First-principles data

r2SCAN+rVV10 run on α-quartz SiO2(0001) with 9.7 geminal silanols per nm², In atom (bonded to 3 Cl, and to O of the surface) of intact adsorbed InCl3, coverage 0.70 per nm² finished: length of the shortest indium–chlorine bond = 2.31 Å, longest In–Cl bond length = 2.36 Å, distance from adsorbate In to the bonded surface O atom = 2.21 Å, vertical offset Δz from the highest non-H atom of the pre-adsorption surface = 2.0 Å